DFT results

Formula & Space group & Theory & Density of states within about 0.2 eV of the Fermi level [states/eV per atom] \\
\hline
WZnAl₂ & I4̄m2 & r2SCAN+rVV10 & 0.123 \\